Crystal; System; Functional; Remark; Result
short-circuited Mo(110)/Hf₀.₅Zr₀.₅O₂(001)/Mo(110) capacitor with a polar Pca2_1 film; 8 cation planes thick, ordered alloy, bcc Mo strained to fit the film, abrupt single-domain model, polarization counted from cubic fluorite, with Ru in place of the metal of the electrode's first plane at its top interface; RPBE on r²SCAN+rVV10 geometries; "not checked against measurements; an electrode reconstructed"; "change in mean electron barrier of both interfaces on polarization reversal (Pup − P_down) 0.45 eV; [E(P↑) − E(P↓)]/A -0.57 J m-2"
ZrO₂(1̄11) (monoclinic, hydroxylated, bridging OH at 4.5 nm⁻²); "N atom (in C2H6NZr; bonded to 2 C and Zr) of the adsorbed product of the step O-H* + (O)2Zr(NMe2)2* → (O)3Zr(NMe2)* + HNMe2 (earlier: Zr(NMe2)4 binds at O-H and loses NMe2 as HNMe2, then the grafted group loses NMe2 as HNMe2 to another O-H), coverage 0.75 per nm²"; r²SCAN ΔSCF on r²SCAN+rVV10 geometries; "its lab check passed, but had no case like this; the product may have lower forms"; BE(N 1s) relative to E_vac of the surface prior to adsorption (single-line experimental calibration) 401.96 eV